Calculated properties

Calculations on LiMgZnCoMn2O8 (space group P43) with HSE06 hybrid DFT yield a net magnetic moment μ of 0.43 μB/atom.

With r²SCAN+U, we obtain for SrMnSiO5 (space group Cmce) a net magnetic moment μ of 0.00 μB/atom.

With r²SCAN+rVV10, we obtain for sodium cadmium oxide (Na4CdO3) (space group I-4m2) a net magnetic moment μ of 0.00 μB/atom.

Calculations on copper hafnium oxide (CuHfO3) (space group P63/mmc) with r²SCAN+U yield a net magnetic moment μ of 0.00 μB/atom.